- SiMe2(NMe2)2 adsorbed on aminated monoclinic HfO2(001), with 3.8 bridging NH2 and 3.8 bridging OH per nm², coverage 0.95 per nm², intact: rev-vdW-DF2//r2SCAN+rVV10 (remark: not checked against measurements; the surface is metastable, as it has a lower form) adsorption energy, negative when adsorption is favourable -0.65 eV
- near-interface H_i at the InP(001)/pseudomorphic In0.5Ga0.5As interface, 1.1 Å from interface 1 on the InP side, binds 1 P when charged +1 and 2 In when charged -1: TASK (remark: one site in one model; shallow levels aren't counted; its depth differs with its charge) preferred charge state in the p-type limit (Fermi level at the In0.5Ga0.5As VBM) 1 e, most stable defect charge when the Fermi energy is at the bottom of the In0.5Ga0.5As conduction band -1 e
- bare Ru(0001), band of the umbrella of CH3 bonded to Si (one mode per cell) at the reacting site after the step SiHMe3 → SiMe3* + H*, 1.0 nm² cell: PBEsol (remark: such values missed their lab check in r2SCAN+rVV10; the product may have lower forms) harmonic frequency 1180 1/cm
- a single In adatom at an A step (with a square microfacet) of Co(0001): r2SCAN+rVV10 (remark: this method missed its lab check on barriers) terrace migration energy for hopping, upper terrace 0.047 eV, diffusion barrier for hopping along the lower step edge 0.080 eV, Ea for step descent by hopping (initial state at the upper step edge) 0.392 eV, EES (hopping), descent saddle relative to terrace saddle 0.381 eV, exchange barrier for interlayer transport down the step, measured from the upper-edge site 0.502 eV, Ehrlich–Schwöbel barrier via atomic exchange (saddle-point energy at the step minus that on the terrace) 0.491 eV
- clean Cu(111), reaction C5H5* → C5H4* + H* (ligand's decomposition on a metal; following CpH → C5H5* + H), A = 0.88 nm² per surface cell: r2SCAN+rVV10 activation barrier 1.88 eV, reverse barrier 0.80 eV
- 4H-carborundum, complex formed by a chlorine-for-carbon substitution and a vanadium-for-silicon substitution, 4H polytype, charge +3, spin 1/2, on the quasi-cubic site of C and the quasi-cubic site of Si, about Cs symmetry, nucleus: C with 4 Si at 1.85 to 1.89 Å, 3.96 Å from the atom with the most spin, mean of 2 alike: PBEsol on HSE06 geometries A_iso(¹³C) 10.9 MHz, b(¹³C) (where A∥ = a + 2b) 1.28 MHz, local spin population from Voronoi analysis 0.012 electrons
- wurtzite gallium mononitride, complex formed by a tin-for-gallium substitution and a fluorine interstitial defect, q = +1, S = 1/2, approximately C1 symmetry: r2SCAN on HSE06 geometries combined contribution of all fluorine atoms to the net spin magnetisation 0.06 electrons, combined contribution of all gallium atoms to the net spin magnetisation -0.01 electrons, combined contribution of all nitrogen atoms to the net spin magnetisation 0.95 electrons, combined contribution of all tin atoms to the net spin magnetisation 0.00 electrons
- amorphous In-Ga-Zn oxide (In:Ga:Zn = 2:3:1), nearest metal to an H on metal at an O vacancy holding two H (charge +2): LAK ΔSCF on r2SCAN geometries (remark: not checked against measurements; a learned potential made the glass; some sites include a lasting rearrangement of the glass) intersite spread in the chemical shift of the Ga 2p photoelectron binding energy (1σ, restricted to the 8 sites where that atom is Ga) 0.26 eV
- Mo (Im-3m), B-O pair (interstitial B and interstitial O), 108-site supercell, 2.84 Å apart, sharing 2 host neighbours, B beside 6 Mo, O beside 4 Mo: PBEsol on rescaled r2SCAN geometries (remark: not checked against measurements; the interaction reaches far, so further shells and periodic images may matter) binding energy (positive for attraction) 0.370 eV
- β-Si3N4(0001) (6.0 OH/nm², 6.0 NH/nm²), C atom (in C12H33HfN4; bonded to 2 H, N and C; one of 4 alike) of reacted Hf(NEtMe)4 (turned into C12H33HfN4 (with H from the slab, on O)), areal coverage of 0.67 per square nanometer: PBEsol ΔSCF on r2SCAN+rVV10 geometries (remark: not checked against measurements; the surface is metastable, as it has a lower form; other products may be lower) C 1s binding energy shift relative to C bonded to 2 H, N and C in gas-phase Hf(NEtMe)4 0.16 eV
- aqueous-phase Ge-O bond scission by H3PO4 in the SiGe oxide model cluster Ge(OH)3-OSiH3, associative alternative to the lowest reaction path identified, at 1 M etchant with 4 more explicit waters: PBE0-D3(BJ)/SMD//B3LYP-D4 (remark: this method missed its lab check) activation free energy at 25 °C (largest rise from the reactants or any earlier minimum) 54.5 kJ/mol
- wurtzite zinc monoxide (P6_3mc, No. 186), arsenic-for-oxygen substitution, N↑ − N↓ equivalent to 2 μB at q = +1 and 1 μB at q = 0: r2SCAN (remark: such barriers missed their lab check, and real ones can be far lower) Marcus barrier for electron capture in charge state +1 0.03 eV, Marcus barrier for hole capture in charge state 0 0.00 eV
- Ni(CO)4* → Ni(CO)3* + CO* on NiSi2(111) with Si termination and a CO precoverage of 5.2 per nm², in-plane cell area 1.15 nm²: harmonic transition-state theory on optB88-vdW//rev-vdW-DF2 (remark: the same calculation in rev-vdW-DF2 missed its lab check on clean surfaces' barriers; the surface itself rearranges; any barrier to entering the layer is left out; may be too fast, as any rise to the separated fragments isn't counted) base-10 logarithm of the reaction probability per incident gas molecule at 300 °C, if not blocked by the layer -3.5
- sphalerite-type ZnS(110) with a 2:1 mix of molecular and dissociated (SH + H) H2S, totaling one molecule per surface Zn, band of the scissor of SH2 bonded to Zn (3 modes per cell) at the reacting site before the step S-H* + SiMe3(NMe2) → S-SiMe3* + HNMe2, in-plane cell area of 1.2 nm²: r2SCAN+rVV10 lower end of the band's harmonic frequency range 1158 1/cm, max. harmonic freq. in the band 1176 1/cm
- strontium- and tungsten-codoped HfO2, space group Pbcn (No. 60), cation-site fractions 3.12% Sr and 3.12% W, relaxed lattice parameters and positions (zero stress), one Hf30SrWO64 SQS, no configurational averaging: HSE06 on r2SCAN+rVV10 geometries (remark: not checked against measurements) energy relative to the polar o-phase (Pca2_1) -16.6 meV per formula unit
- amorphous InGaZnO4 of low density (5.53 g/cm³), O atom (bonded to 2 Ga and 1 Zn; 2.48 Å from the defect) at an O vacancy with one H 4.3 Å away (charge +1; as H on metal; the missing O was bonded to 3 Ga and 1 Zn; the metals nearest to the vacant site are Ga at 2.1 Å, Zn at 2.2 Å, Ga at 2.4 Å, Ga at 2.5 Å and Ga at 3.1 Å): HSE06 on r2SCAN geometries (remark: such values missed their lab check; a learned potential made the glass; the structure isn't a minimum in HSE06) nuclear quadrupole coupling constant C_Q of ¹⁷O 5.63 MHz
- bixbyite yttrium sesquioxide, chlorine-for-oxygen substitution, N↑ − N↓ equivalent to 1 μB at q = 0 and 2 μB at q = -1: HSE06 (remark: the host also self-traps holes; such energies were too low in their lab check) vertical luminescence energy for valence-band hole capture, initial defect charge -1 3.86 eV
- 2H polytype of WS2 (P63/mmc) with iodine replacing 6.25% of the sulfur (2.3×10²¹ dopant atoms per cm³), ordered uncharged dopants in a bulk layered crystal, r2SCAN+rVV10-optimized lattice of the undoped material, spin-orbit effects ignored: TASK on r2SCAN+rVV10 geometries (remark: not checked against measurements) electron Fermi energy (EF − Ec) from the unperturbed host band structure at the same carrier concentration 0.218 eV, rigid-band density of states at the Fermi level of the undoped host at the same electron concentration 1.6e+22 per eV per cm³
- polar orthorhombic (Pca21) Hf0.5Zr0.5O2 with Y on 3.12% of the cation sites and H on 1.56% of the anion sites, stress-free, one quasi-random Zr16Hf15YO63H cell, uniform polarization reversal through the tetragonal structure: LDA (remark: the same calculation in r2SCAN+rVV10 missed its lab check; real films switch at far lower fields) forward intrinsic coercive field (maximum-slope estimate from the switching path) 12.1 MV/cm, intrinsic coercive field for backward switching, from the steepest slope of the energy path 12.5 MV/cm
- second reaction intermediate for Si–N bond cleavage by HF in the silicon nitride cluster model SiF3-NHSiH3 in aqueous solution, 6 further explicit waters, etchant at 1 mol/L, associative path; at this point: adduct: ωB97M-V/SMD//B3LYP-D4 Si-N WBO (bond to leaving group) 0.49, intrinsic atomic orbital partial charge on the central silicon atom 2.06 e, IAO charge on the leaving N -0.97 e
- amorphous In-Ga-Zn oxide (In:Ga:Zn = 1:3:6), O atom (bonded to 1 Ga and 3 Zn; 2.86 Å from the defect) at an O vacancy holding one H (charge -1; as H on metal; the missing O was bonded to 1 Ga and 2 Zn; nearest metals Ga at 1.8 Å, Zn at 1.9 Å, Zn at 2.5 Å, Ga at 2.9 Å and Zn at 3.4 Å): HSE06 on r2SCAN geometries (remark: such values missed their lab check; a learned potential made the glass; it may ionize in a larger cell; metals trap two of the electrons, and in HSE06 such forms are almost never as stable as charge +1) nuclear quadrupole coupling constant C_Q of ¹⁷O -2.04 MHz
- BiSbTe3 (P2/m, No. 10), tin-for-bismuth substitution, alloy with ordered site occupancies: r2SCAN+rVV10 Bader charge of the Sn atom in charge state -1 0.67 e
- Se-for-anion substituted Pca21 HfO2, 1.56% of the anion sites, zero external stress, Hf32O63Se periodic cell, one domain, index 1 for the long axis and 3 for the polar axis, pointing along P relative to fluorite: LDA (remark: not checked against measurements) piezoelectric modulus e33 -1.49 C m⁻², piezoelectric modulus e31 -1.26 C m⁻², piezoelectric modulus e32 -1.37 C m⁻², piezoelectric modulus e15 -0.17 C m⁻², piezoelectric modulus e24 0.73 C m⁻²
- bare (100)-oriented MgO substrate, etch step CCl4(g) → CCl3 (on 2 Mg) + Cl (on 2 Mg), where the CCl3 is held only through its Cl, with no bond from its C to the surface (CCl4 breaking its C-Cl bond), simulation cell of 1.41 nm²: RPBE//r2SCAN+rVV10 (remark: not checked against measurements; the saddle may be that of another motion) activation barrier relative to the adsorbed reactants 1.52 eV, ΔE‡ measured from the separated reactants 1.78 eV, effective activation energy Ea,eff (greatest rise from any state to any later state) 1.78 eV